DFT results

Formula  Symmetry  Functional  Computed energy band gap [eV]
K7AsS2  Cmcm, orthorhombic  an optimally tuned hybrid with spin-orbit coupling  2.23
GdMg11FeSi11O36  P1  HSE06  3.64